First-principles data

Q: What does DFT-r2SCAN give for an O atom (bonded to 1 Ga and 2 Zn; 2.69 Å from the defect) at an O vacancy holding two H (charge 0; as two H on metals; the missing O was bonded to 2 In, 1 Ga and 1 Zn; nearest metals Ga at 1.7 Å, Zn at 2.0 Å, In at 2.2 Å, In at 2.6 Å and Zn at 3.3 Å) in amorphous InGaZnO4 cooled from the melt at 3 K/ps (remark: such values missed their lab check; a learned potential made the glass)?
A: The electric quadrupole coupling constant C_Q of the O-17 nucleus is 5.91 MHz and the η (EFG) is 0.23.